Computed values

Compound, Space group, Method, States at the Fermi level [per eV per atom]
ScPdCuSi2, I-4m2, DFT (r2SCAN), 0.31
Hf2Ti, Pnma, DFT (r2SCAN), 0.86